DFT results

Compound & Case & Method & Remark & Energy relative to the separated atoms at R = 1.8 Å [eV] & Energy relative to the separated atoms at R = 2 Å [eV] & Energy relative to the separated atoms at R = 2.2 Å [eV] & Energy relative to the separated atoms at R = 2.4 Å [eV] \\
\hline
two-atom system of uncharged Ru and Pb in free space & ΔE = E$_{pair}$ − ΣE_atom, lowest electronic state identified & scalar-relativistic LDA & not checked against measurements; lacks spin-orbit coupling, which matters here & 5.400 & -0.950 & -3.408 & -4.068 \\